Calculated properties

| crystal | space group | system | functional | CBM effective mass [m_0] |
|---|---|---|---|---|
| Mg8S6TeSe | Pm | - | PBE+D3 | 0.23 |
| In8SeS7 | Cm | - | PBEsol | 0.23 |
| Ba2SrSn3O9 | P-3m1 | - | PBE+D3(BJ) | 0.12 |
| WMoO6 | Pmn2_1 | two-dimensional crystal, 2-layer slab | rev-vdW-DF2 | 0.49 |
| In2Al2GaAs5 | C2 | - | LDA | 0.05 |
| Al7InP6As2 | C2 | - | PBE | 0.37 |
| 2H-MoTe2 | P63/mmc | sheet, 2 layers | LDA | 0.55 |
| Sn3GeS4Se4 | P3m1 | - | GLLB-SC | 0.51 |